Calculated properties

Compound	System	Functional	Remark	Entropy of reaction at 298 K and 1 bar [J/(mol K)]	ZPE contribution to the enthalpy of reaction [kJ/mol]
gas-phase reaction of the precursor Rh(hfac)(CO)₂ with the co-reactant SiH₂Cl₂, giving Rh(SiH₂Cl)(hfac)Cl(CO)₂ by oxidative addition	hfac: hexafluoroacetylacetonate	ωB97X-D3(BJ)	a species has a lower, rearranged form	-172.3	2.6
vapor-phase conversion of GeH₄ and SiH₂I₂ into GeH₃I and SiH₃I by exchange of ligands	-	ωB97X-D3(BJ)	-	11.8	1.9
the gas-phase oxidative addition Ir(acac)(CO) + HBr → IrH(acac)Br(CO)	acac: acetylacetonate	ωB97X-D3(BJ)	-	-144.9	9.0
gas-phase silylation Hf(N(CH3)2)3Cp + SiH4 → Hf(N(CH3)2)3(SiH3) + CpH	-	ωB97X-D3(BJ)	-	44.0	3.5
the gas-phase ligand exchange RhF6 + BCl3 → RhClF5 + BCl2F	-	ωB97X-D3(BJ)	-	37.3	-1.9
gas-phase oxidative addition of CH₃OH to the acetylacetonate complex Rh(C₂H₄)₂(acac), yielding RhH(C₂H₄)₂(CH₃O)(acac)	acac: acetylacetonate	ωB97X-D3(BJ)	-	-161.6	1.0
the gas-phase protolysis SnCl4 + CH3CH(CH3)OH → Sn(CH3CH(CH3)O)Cl3 + HCl	-	ωB97X-D3(BJ)	-	-15.3	-10.9
the gas-phase reaction Ru(acac)2(CO)2 + C6H5OH → Ru(OC6H5)(acac)(CO)2 + Hacac	second reactant: a molecular model of a phenolic hydroxyl; surface modeled: an oxidised carbon mask, or a resist; Hacac: acetylacetone (enol), acac: acetylacetonate	ωB97X-D3(BJ)	the new group bends back onto the metal, which a surface may not allow	13.0	-2.8
gas-phase ligand exchange Cu(dmap)2 + SiH2I2 → Cu(dmap)I + SiH2IOCH(CH2N(CH3)2)(CH3)	dmap: 1-dimethylamino-2-propoxide	ωB97X-D3(BJ)	-	23.4	6.1
gas-phase oxidative addition Rh(hfac)(CO) + N2H4 → Rh(hfac)(NH2)2(CO)	hfac: hexafluoroacetylacetonate	ωB97X-D3(BJ)	-	-170.4	0.2
reaction of NbCl₅ with Si₂Cl₆ to form Nb(SiCl₃)Cl₄ and SiCl₄ in the gas phase	-	ωB97X-D3(BJ)	-	-3.1	0.7
gas-phase oxidative addition Rh(EtCp) + CH3OH → RhH(CH3O)(EtCp)	-	ωB97X-D3(BJ)	-	-181.2	-0.3
gas-phase silylation Cu(iPr-amd) + Si2Cl6 → Cu(SiCl3) + SiCl3N(C(CH3)(NCH(CH3)2))(CH(CH3)2)	iPr-amd: N,N'-diisopropylacetamidinate	ωB97X-D3(BJ)	-	-9.9	7.0
gas-phase oxidative addition RhCp(CO) + SiHCl3 → RhH(SiCl3)Cp(CO)	-	ωB97X-D3(BJ)	-	-183.9	7.4
vapor-phase conversion of SiH₃N(CH₃)₂ and TiCl₄ into SiH₂ClN(CH₃)₂ and TiHCl₃ by exchange of ligands	-	ωB97X-D3(BJ)	-	10.6	-1.3
reaction of TaBr₅ with Si₂Cl₆ to form Ta(SiCl₃)Br₄ and SiBrCl₃ in the gas phase	-	ωB97X-D3(BJ)	an atom bridges the metal and another atom in the product	5.6	0.5
homogeneous gas-phase reaction in which SiH(CH₃)₂(N(CH₃)₂) exchanges a ligand with BH₃ to yield SiH₂(CH₃)(N(CH₃)₂) and BH₂CH₃	-	ωB97X-D3(BJ)	-	18.9	2.4
the gas-phase protolysis VOCl3 + N2H4 → VO(NH2NH)Cl2 + HCl	-	ωB97X-D3(BJ)	-	-18.7	-9.5
gas-phase ligand exchange via proton transfer GaF₃ + (CH₃)₂NNH₂ → Ga(CH₃N(CH₃)NH)F₂ + HF	-	ωB97X-D3(BJ)	-	-18.6	-9.3
gas-phase reaction SiH₂I₂ + CH₃SH → SiHI₂SCH₃ + H₂	-	ωB97X-D3(BJ)	-	-46.2	-11.8
gas-phase protolysis Rh(hfac)(CO)2 + (CH3)3CNH2 → Rh((CH3)3CNH)(CO)2 + Hhfac	Hhfac: hexafluoroacetylacetone (enol), hfac: hexafluoroacetylacetonate	ωB97X-D3(BJ)	-	28.8	-2.0
vapor-phase conversion of HfH₂F₂ and AlH₃ into HfH₃F and AlH₂F by exchange of ligands	-	ωB97X-D3(BJ)	-	7.5	0.9
vapor-phase conversion of HfH(CH₃O)₃ and BH₃ into HfH₂(CH₃O)₂ and BH₂OCH₃ by exchange of ligands	-	ωB97X-D3(BJ)	-	25.0	5.2
gas-phase ligand exchange TaH3Cp2 + AlCl3 → TaH2Cp2Cl + AlHCl2	-	ωB97X-D3(BJ)	-	11.5	-0.8
gas-phase reaction InH(CH₃)₂ + H₂ → InH₂(CH₃) + CH₄	-	ωB97X-D3(BJ)	-	13.6	13.4
the gas-phase protolysis SiI(CH3)2(N(CH3)2) + HI → SiI2(CH3)(N(CH3)2) + CH4	-	ωB97X-D3(BJ)	-	-2.1	8.8
the gas-phase protolysis Si(CH3)3(N(CH3)2) + CH3SH → Si(CH3)3(SCH3) + HN(CH3)2	-	ωB97X-D3(BJ)	-	4.6	8.7
the gas-phase protolysis WBr3I2 + HI → WBr2I3 + HBr	-	ωB97X-D3(BJ)	-	4.2	1.3
reaction of CoCl₂ with SiHCl₃ to form Co(SiCl₃)Cl and HCl in the gas phase	-	ωB97X-D3(BJ)	a ground state's spin is unsure	2.6	-6.9
gas-phase ligand metathesis Ti(CH₃CH(CH₃)O)4 + Si₂H₆ → TiH(CH₃CH(CH₃)O)3 + CH₃CH(CH₃)OSiH₂SiH₃	-	ωB97X-D3(BJ)	-	32.4	0.8
reaction of HfCl₄ with Si₂Cl₆ to form Hf(SiCl₃)Cl₃ and SiCl₄ in the gas phase	-	ωB97X-D3(BJ)	an atom bridges the metal and another atom in the product	11.1	-0.5
gas-phase protolysis MoH2(EtCp)2 + HCOOH → MoH2(EtCp)(HCOO) + EtCpH	EtCpH: 1-ethylcyclopentadiene	ωB97X-D3(BJ)	-	34.3	-6.4